Simulation summary

- amorphous InGaZnO4, O atom (neighbours Ga at 1.85 Å (which has 3 O), Zn at 1.92 Å (5 O), In at 2.14 Å (5 O), Zn at 2.16 Å (4 O); 2.58 Å from the defect) at an O vacancy (charge +1; the missing O was bonded to 1 In, 1 Ga and 2 Zn; nearest metals Ga at 1.8 Å, Zn at 2.1 Å, Zn at 2.1 Å, In at 2.7 Å and In at 3.2 Å): HSE06 on r2SCAN geometries (remark: a learned potential made the glass; this form is never the stable one in HSE06) s-orbital spin population in the atom's PAW sphere 0.006 electrons, atomic p spin population (PAW sphere) 0.042 electrons